First-principles data

formula, method, remark, result
amorphous Ni52Ir39Ta9, r²SCAN, a learned potential made the glass; some cells are partly ordered, "cv (harmonic, 500 K) 0.200 J g⁻¹ K⁻¹; cv (harmonic, 600 K) 0.202 J g⁻¹ K⁻¹"
a-In₀.₅Ga₀.₃₁W₀.₁₉O₁.₇₈, r2SCAN+rVV10, a learned potential made the glass, "cv (harmonic, 500 K) 0.434 J g⁻¹ K⁻¹; cv (harmonic, 600 K) 0.448 J g⁻¹ K⁻¹"
amorphous Ge32Sb27Te41, r2SCAN+rVV10, a learned potential made the glass; its conductivities tend to be high, Cahill minimum lattice thermal conductivity at 300 K 0.29 W m⁻¹ K⁻¹; high-temperature amorphous limit of thermal conductivity (Cahill–Pohl) 0.30 W m⁻¹ K⁻¹; vL 2.53 km/s; transverse sound velocity 1.40 km/s
W₀.₅₂Zr₀.₄₈ metallic glass, r²SCAN, a learned potential made the glass, material density 11.8 g/cc
W₀.₄₉Zn₀.₂₉Al₀.₂₂ metallic glass, r²SCAN, a learned potential made the glass; some cells are partly ordered, material density 12.4 g/cc
a-In₀.₇₂Mg₀.₂₈O₁.₃₆, r2SCAN+rVV10, a learned potential made the glass; this method failed its lab check; its conductivities tend to be low, thermal conductivity at 100 K from Allen-Feldman theory 0.426 W m⁻¹ K⁻¹; thermal conductivity at 150 K from Allen-Feldman theory 0.577 W m⁻¹ K⁻¹; thermal conductivity at 200 K from Allen-Feldman theory 0.684 W m⁻¹ K⁻¹; thermal conductivity at 250 K from Allen-Feldman theory 0.758 W m⁻¹ K⁻¹; thermal conductivity at 400 K from Allen-Feldman theory 0.869 W m⁻¹ K⁻¹; thermal conductivity at 500 K from Allen-Feldman theory 0.901 W m⁻¹ K⁻¹
amorphous Si61Al30Ge9 oxide, r2SCAN+rVV10, a learned potential made the glass, high-frequency dielectric constant 2.30; relative permittivity εr (static) 4.79
a-Zn₀.₆₂In₀.₂₄Ga₀.₁₄Ox, r2SCAN+rVV10, a learned potential made the glass, Cahill minimum lattice thermal conductivity at 300 K 0.93 W m⁻¹ K⁻¹; high-temperature amorphous limit of thermal conductivity (Cahill–Pohl) 1.0 W m⁻¹ K⁻¹; vL 5.06 km/s; transverse sound velocity 2.46 km/s